First-principles data

## BaMnCrO6 (space group #164)
r2SCAN+U results
remark: the magnetic order is undecided
net magnetic moment μ: 0.3 μ_B/atom

## Na2OsNbO6 (space group #14)
HSE06 results
net magnetic moment μ: 0.0 μ_B/atom

## CuTiO2(TeO3) (space group #33)
r2SCAN+rVV10 results
net magnetic moment μ: 0.0 μ_B/atom

## AcBiOF4 (space group #156)
r2SCAN results
net magnetic moment μ: 0.0 μ_B/atom

## La3AgO5 (space group #12)
r2SCAN results
net magnetic moment μ: 0.0 μ_B/atom

## U2CoIr3 (space group #194)
r2SCAN results
net magnetic moment μ: 0.3 μ_B/atom

## CaAuAlO4 (space group #19)
r2SCAN results
net magnetic moment μ: 0.0 μ_B/atom

## Y5FeNi (space group #9)
r2SCAN results
net magnetic moment μ: 0.0 μ_B/atom